DFT results

B1WC gives cristobalite-type AlPO4 (I-4, No. 82) (biaxial ε∥ = -3%, (001) plane) a calculated smallest direct gap of 7.638 eV, an energy relative to the unstrained cell of 3.971 meV/atom and a mean in-plane stress, positive in tension of -1.023 GPa.

r2SCANh gives marcasite-type FeSe2 (Pnnm) a calculated smallest direct gap of 2.058 eV.

HSE06 predicts that Al2 Ga1 N1 P2 (Imm2, No. 44) (P = 6 GPa) has a calculated smallest direct gap of 1.295 eV.

r2SCAN+D3(BJ)-ATM predicts that HfGeO4 (C2/m) has a calculated smallest direct gap of 4.553 eV.

GGA-PBEsol predicts that Li2TiF6 (P-31m) (on the lattice of Li2HfF6) has a calculated smallest direct gap of 4.747 eV.

LDA predicts that Ba1 O6 Ta2 (P-31m, No. 162) has a calculated smallest direct gap of 4.356 eV. In experiments on Ba1 O6 Ta2 (tetragonal, P4/mbm), the band gap is 3.8 eV.

GGA-PBEsol gives Sr2PCl (R-3m) (on the lattice of Ba2PCl) a calculated smallest direct gap of 1.493 eV.

HSE06 gives CdMg2SeTe2 (I-4m2) a calculated smallest direct gap of 2.311 eV and a hole mass (harmonic mean over directions) of 0.393 m_e.

HSE12 gives 4H-ZnS (P6_3mc, No. 186) (uniaxial strain ε = -2% along [11-20]) a calculated smallest direct gap of 3.736 eV. Experiment gives unstrained ZnS (4H, P63mc) a band gap of 3.85 eV.

DD-r2SCANH predicts that vacancy-ordered double perovskite Cs2TeBr6 (fixed Cs2TeCl6 cell) has a calculated smallest direct gap of 3.511 eV.

HSEsol predicts that Ag1 Cs1 Mg1 S2 (Cmme, No. 67) has a calculated smallest direct gap of 3.283 eV.

BLYP gives In1 S2 Sc1 (R3m, No. 160) a calculated smallest direct gap of 1.601 eV.